| Crystal | Space group | System | Method | Remark | Result | experiment |
|---|---|---|---|---|---|---|
| PdCo₆Au₂In₃ | P3m1 | - | DFT-r2SCAN | doubtful: it includes the strain energy of another functional's geometry | formation energy per atom 0.1 eV/atom | - |
| RbSeO₂F | P2₁/m | - | TASK | doubtful | hole effective mass mh* harmonically averaged over directions 4.424 m_e | - |
| LuSeO3F | P-1 | - | AK13 | - | calculated band gap 4.9 eV | - |
| Zn₂Ni₁₂CuAg | Cmmm | -2.25% biaxial strain in the (001) plane | optPBE-vdW | - | density of states within about 0.4 eV of the Fermi energy 1.303 states/eV per atom; spin polarization near the Fermi level -38.03 %; max. atomic spin moment ms 0.441 Bohr magnetons | - |
| Fe5Ge2 | Ibam | -2% biaxial strain in the (001) plane | SevenNet-0 (machine-learned potential) | - | V/N 13 Å3/atom | - |
| Ni2RuAl4 | R3m | - | DFT-r2SCAN | - | V/N 13 Å3/atom | - |
| ScCo₂Sn | Fm3̄m | - | DFT-PBEsol | - | magnetic moment 0.3 Bohr magnetons per atom | saturation moment per atom = 0.255 μB (at 4.2 or 5 K) |
| RbMgAuTe2 | I-4m2 | - | PBEsol+D3(BJ) | doubtful: the cell is unstable against strain in DFT | bulk modulus B0 36 GPa | - |
| Mn5Ni | Amm2 | +2% uniaxial strain along [010] | SevenNet-0 (machine-learned potential) | - | energy relative to the unstrained structure 2.129 meV/atom; uniaxial stress (+ tensile, − compressive) 2.854 GPa | - |
| Ba2Bi2O7 | C2/m | - | DFT-HSE06 | - | calculated band gap 2.6 eV | - |
| Mg₃HgZn₄Se₈ | P3m1 | -3% biaxial strain in the (0001) plane | DSH | - | calculated band gap 1.8 eV | - |
| SrRh₂SiGe | Fmm2 | Fmm2 order | DFT-r2SCAN | - | formation energy per atom -0.9 eV/atom | - |